DFT results

Crystal; Space group; Case; Functional; Remark; Result; lab value
Pt3Fe; Pm-3m, No. 221; lattice parameters set to Ni3Fe values; DFT-r2SCAN; -; "density of states within about 0.2 eV of the Fermi level 0.813 states/eV per atom; mean Fermi velocity 4.708 10⁵ m/s; spin polarisation near the Fermi level -34.55 %; largest spin moment on one atom 3.012 μB"; unstrained Pt3Fe (Cu3Au type, Pm-3m): ordered moment 3.3 μB (for Fe, 0 K, saturation moment)
NiSi2; Fm-3m; -1.2% biaxial strain in the (001) plane; DFT-PBE; -; "density of states within about 0.2 eV of the Fermi level 0.301 states/eV per atom; mean Fermi velocity 6.717 10⁵ m/s; energy relative to the unstrained cell 1.696 meV/atom; mean in-plane stress, positive in tension -1.541 GPa"; -
Ti2GeSi; P4/mmm, No. 123; at p = 8 GPa; DFT (LDA); -; "density of states within about 0.2 eV of the Fermi level 0.558 states/eV per atom; mean Fermi velocity 4.511 10⁵ m/s"; -
Fe2PbGeI2; -; sheet, on the lattice of Al2PbGeI2; DFT-PBE; -; "density of states within about 0.2 eV of the Fermi level 0.828 states/eV per atom; spin polarisation near the Fermi level -52.46 %; largest spin moment on one atom 2.793 μB"; -
Pd5AuSn2; Amm2, No. 38; at p = 12 GPa; DFT-PBE; -; density of states within about 0.2 eV of the Fermi level 0.341 states/eV per atom; -
Sr2AlTaTe6; C2/m, No. 12; -; DFT-PBEsol; doubtful; density of states within about 0.2 eV of the Fermi level 0.265 states/eV per atom; -
HfNb3CN3; Amm2, No. 38; -; DFT-PBE; -; density of states within about 0.2 eV of the Fermi level 0.302 states/eV per atom; -
Mo4FeCoB4; P4/m, No. 83; (110) in-plane biaxial strain of +2%; PW91; -; "density of states within about 0.2 eV of the Fermi level 0.576 states/eV per atom; spin polarisation near the Fermi level -16.67 %; largest spin moment on one atom 1.878 μB"; -
Ti2P4Te; P-6m2, No. 187; -; DFT-PBEsol; -; density of states within about 0.2 eV of the Fermi level 0.516 states/eV per atom; -
Hf2Si3C4Ge; R3m; -; rev-vdW-DF2; -; density of states within about 0.2 eV of the Fermi level 0.171 states/eV per atom; -
In2GaSeS3; P3m1, No. 156; at p = 6 GPa; PBE+D3(BJ); -; density of states within about 0.2 eV of the Fermi level 0.457 states/eV per atom; -
ThPd; Pnma; -; DFT-PBEsol; -; density of states within about 0.2 eV of the Fermi level 0.864 states/eV per atom; -